Simulation summary

Task: estimate the DFT-HSE06 result for neutral interstitial hydrogen (H$_{i}$) in hexagonal La$_2$O$_3$ (P-3m1, #164) (30-site supercell).
Answer: calculated max. energy gap near E$_F$ 4.739 eV and calculated HOMO-LUMO energy gap ΔE$_{HL}$ 0.000 eV
Measurements on undoped La2O3 (P-3m1) find a band gap of 5.7 eV.

Task: estimate the DFT-HSE06 result for Sc substituting for Zr (next to 4 Mg and 8 Zr) in MgZr4Zn (P4/mmm) (1 in 16).
Answer: DOS within ~0.4 eV of E$_F$ 0.624 states/eV per atom

Task: estimate the DFT (LDA) result for a hexagonal Cr$_2$N(10-10) slab (d$_{slab}$ = 8.2 Å).
Answer: DOS within ~0.2 eV of E$_F$ 0.846 states/eV per atom

Task: estimate the vdW-DF-cx result for platinum replacing scandium (Pt$_{Sc}$) (site 3 of 3) in B-type Sc$_2$O$_3$ (C2/m, #12) (1-in-12 replacement).
Answer: calculated HOMO-LUMO energy gap ΔE$_{HL}$ 0.466 eV

Q: What does optB86b-vdW give for lead replacing silver (Pb$_{Ag}$) (next to 6 Al and 3 Y) in YAgAl (P31m, #157) (1-in-9 replacement)?
A: The DOS within ~0.4 eV of E$_F$ is 0.512 states/eV per atom.

Q: What does DFT-PBEsol give for Mg$_4$Ag$_3$Sn (R-3m, #166)?
A: The minimum optical phonon frequency ω$_{min}$ at the Γ point (imaginary modes negative) is 55.89 cm-1.

Q: What does DFT-r2SCAN give for a ScZrCu$_4$Ga$_2$(11-20) slab (P-6m2, #187) (d$_{slab}$ = 10.4 Å)?
A: The DOS within ~0.2 eV of E$_F$ is 0.612 states/eV per atom.

Task: estimate the DFT-PBEsol result for Fe substituting for Cr in CrPd9Ag2 (P4/mmm) (1 in 4) (remark: not the ground state).
Answer: a 3.895 Å, lattice constant c 11.63 Å, mean distance between the dopant and its 12 nearest neighbours 2.705 Å and change in average atomic volume -0.035 %

Q: What does r2SCAN+rVV10 give for mercury replacing silver (Hg$_{Ag}$) (5-fold site) in Ag$_2$Mo$_2$O$_7$ (P-1, #2) (1-in-8 replacement)?
A: The largest atomic spin magnetic moment is 0.132 μB.

Q: What does DFT-PBEsol give for Nb substituting for V in VCo3 (Pm-3m) (1 in 8)?
A: The substitution energy is 0.22 eV.

Task: estimate the DFT-PBEsol result for InCdTiCl6 (P312).
Answer: net magnetic moment μ 0.11 μB/atom

Q: What does sX-LDA give for the (100) surface of BaSrZnP2 (Cmc2_1) (t_film = 6.4 Å)?
A: The valence band maximum below the vacuum level is 3.88 eV.